First-principles data

crystal; space group; method; result; measured
MoTe; No. 176; r2SCAN; "ρ_calc 6.37 g/cm³; energy above the convex hull of competing phases -12 meV atom⁻¹; cohesive energy (E_coh) 4.23 eV/atom; Fermi-level density of states 0.34 per eV per atom"; -
hafnium titanate; No. 141; r2SCAN+U; "ρ_calc 6.61 g/cm³; energy above the convex hull of competing phases 120 meV atom⁻¹"; HfTiO4 (Pbcn): density = 7.21 g/cm³
TlCuHfS3; No. 11; r2SCAN; "ρ_calc 6.70 g/cm³; energy above the convex hull of competing phases 10 meV atom⁻¹; cohesive energy (E_coh) 4.70 eV/atom"; -
MgSb2; No. 98; r2SCAN+rVV10; "ρ_calc 4.83 g/cm³; energy above the convex hull of competing phases 34 meV atom⁻¹; cohesive energy (E_coh) 2.71 eV/atom"; -
KTe2O6; No. 166; r2SCAN; "ρ_calc 4.69 g/cm³; cohesive energy (E_coh) 3.74 eV/atom"; -
PbTi2SnW2O12; No. 7; r2SCAN; "ρ_calc 7.34 g/cm³; energy above the convex hull of competing phases 21 meV atom⁻¹; cohesive energy (E_coh) 6.09 eV/atom"; -
Rb3ReO5; P21/c; r2SCAN; "ρ_calc 4.37 g/cm³; energy above the convex hull of competing phases 25 meV atom⁻¹; cohesive energy (E_coh) 4.61 eV/atom"; -
InGaAlSb3; Imm2; r2SCAN+rVV10; "ρ_calc 5.21 g/cm³; energy above the convex hull of competing phases 13 meV atom⁻¹; cohesive energy (E_coh) 3.17 eV/atom"; -
Ge2OF5; No. 5; r2SCAN+rVV10; "ρ_calc 4.40 g/cm³; energy above the convex hull of competing phases 211 meV atom⁻¹; cohesive energy (E_coh) 4.12 eV/atom; Fermi-level density of states 0.14 per eV per atom"; -
beryllium silicon nitride; No. 115; r2SCAN; "ρ_calc 3.27 g/cm³; energy above the convex hull of competing phases 9 meV atom⁻¹; cohesive energy (E_coh) 5.90 eV/atom"; BeSiN2 (wurtzite, P63mc): density = 3.24 g/cm³ (calculated from lattice parameters, X-ray)
WTc3; No. 131; r2SCAN; "ρ_calc 13.34 g/cm³; energy above the convex hull of competing phases 102 meV atom⁻¹; cohesive energy (E_coh) 6.58 eV/atom; Fermi-level density of states 0.98 per eV per atom"; -
Al5BO5; No. 143; r2SCAN; "ρ_calc 2.77 g/cm³; energy above the convex hull of competing phases 183 meV atom⁻¹; cohesive energy (E_coh) 5.82 eV/atom"; -
BiTe2; No. 12; r2SCAN+rVV10; "ρ_calc 7.74 g/cm³; energy above the convex hull of competing phases 160 meV atom⁻¹; cohesive energy (E_coh) 2.58 eV/atom; Fermi-level density of states 0.538 per eV per atom"; -
magnesium thiogallate; No. 227; r2SCAN+rVV10; "ρ_calc 3.58 g/cm³; energy above the convex hull of competing phases 116 meV atom⁻¹; cohesive energy (E_coh) 3.86 eV/atom"; -
AgAlGe2As4; I-4; r2SCAN; "ρ_calc 5.13 g/cm³; energy above the convex hull of competing phases 64 meV atom⁻¹; cohesive energy (E_coh) 3.34 eV/atom"; -
ErLuH2O2; No. 115; r2SCAN; "ρ_calc 9.04 g/cm³; energy above the convex hull of competing phases -6 meV atom⁻¹"; -
BiAsTe2S; No. 160; rev-vdW-DF2; "ρ_calc 6.67 g/cm³; energy above the convex hull of competing phases 38 meV atom⁻¹"; -
indium monosulfide; No. 58; r2SCAN; "ρ_calc 4.91 g/cm³; energy above the convex hull of competing phases -37 meV atom⁻¹; cohesive energy (E_coh) 3.38 eV/atom"; density = 5.2 g/cm³ (orthorhombic, 298 K)
BaHf(BO3)2; R-3; r2SCAN; "ρ_calc 5.53 g/cm³; energy above the convex hull of competing phases -34 meV atom⁻¹; cohesive energy (E_coh) 6.99 eV/atom"; -
Bi2SnS4; No. 186; r2SCAN+rVV10; "ρ_calc 6.14 g/cm³; energy above the convex hull of competing phases 48 meV atom⁻¹; cohesive energy (E_coh) 3.41 eV/atom"; -
Al2Ge2S7; No. 31; r2SCAN; "ρ_calc 2.50 g/cm³; energy above the convex hull of competing phases 44 meV atom⁻¹; cohesive energy (E_coh) 3.98 eV/atom"; -
K2ZnGeSe4; No. 121; r2SCAN; "ρ_calc 4.18 g/cm³; energy above the convex hull of competing phases 6 meV atom⁻¹; cohesive energy (E_coh) 3.12 eV/atom"; -
Fe4W2O9; Cc; r2SCAN+U; "ρ_calc 7.21 g/cm³; energy above the convex hull of competing phases 78 meV atom⁻¹"; -
La2PoTe3; No. 115; r2SCAN+rVV10; "ρ_calc 7.37 g/cm³; energy above the convex hull of competing phases -3 meV atom⁻¹; cohesive energy (E_coh) 4.63 eV/atom; Fermi-level density of states 0.19 per eV per atom"; -